Q: What does r²SCAN give for Ca5Ge3H (I4/mcm)?
A: The resistivity–mean free path product along the worst axis is 84.5 ×10⁻¹⁶ Ω m² and the spin polarization of the current is -70 %.

Q: What does r²SCAN give for hcp Sn (P6_3/mmc)?
A: The D(EF) with spin-orbit interaction is 0.48 per eV per atom.

Q: What does HSE give for TaTl2RbTe4 (I222)?
A: The calculated Eg is 0.00 eV.

Task: estimate the r²SCAN result for In2RuSc6 (P-62m).
Answer: imaginary dielectric function ε2 (interband only) at 3 eV 13 and imaginary dielectric function ε2 (interband only) at 5 eV 7.0

Q: What does HSE give for ordered Ta0.5Nb0.5RuSb (Pm)?
A: The calculated direct band gap is 1.35 eV, the calculated band gap including spin-orbit coupling is 1.09 eV and the calculated minimum direct band gap with spin-orbit coupling is 1.32 eV.

Task: estimate the r²SCAN+U result for FeVO3 (P21/c).
Answer: first-neighbor distance r(V–O) 1.71 Å and first-neighbor distance r(Fe–O) 1.99 Å

Q: What does r²SCAN give for Ti4InS8 (F-43m)?
A: The C11 is 96.9 GPa, the C12 is 50.9 GPa and the C44 is 40.3 GPa.

Q: What does r²SCAN give for cubic Laves phase Rh2Ho?
A: The ħω_p (intraband, unscreened) is 3.74 eV, the lowest plasmon energy is 10.14 eV, the localized surface plasmon resonance quality factor −ε1/ε2 at 633 nm is 0.52, the solar absorptance of an opaque sample is 33 %, the VLT (10 nm film) is 19 % and the average interband contribution to Im(ε) in the 800–2500 nm range is 61.